First-principles data

Task: estimate the DD-RSH-CAM result for Dy replacing Ag in AgBaTeF [P4/nmm] (remark: 4f levels left out).
Answer: (2+/+) defect level above the top of the valence band 2.03 eV, (2+/+) defect level below the bottom of the conduction band 1.07 eV, (+/0) defect level above the top of the valence band 2.29 eV, donor ionization energy (+/0) 0.82 eV, acceptor ionization energy (0/-) 2.60 eV and (0/-) defect level below the bottom of the conduction band 0.51 eV